DFT results

Cu3AuN in Pm-3m by TM → cell volume per atom 11.8 Å³/atom
Cu2CdSnSe3Te in Cm, (010)-plane biaxial strain: -1.5%, cell clamped out of plane by PET-OMAD-S+D3(BJ) (machine-learned potential) → total energy per atom referenced to zero strain 5.059 meV per atom, mean in-plane normal stress in the tension-positive convention -2.287 GPa
KAgAu2Se2 in C2/m by r2SCAN+D3(BJ)-ATM → cell volume per atom 27.6 Å³/atom
Co2NiSi3P6 in C2 by HSE06 (remark: doubtful: the cells may differ in a second way, such as a distortion that only some of them made, so their differences needn't come from the stated change; without LO-TO splitting) → ω_max(Γ) 570 1/cm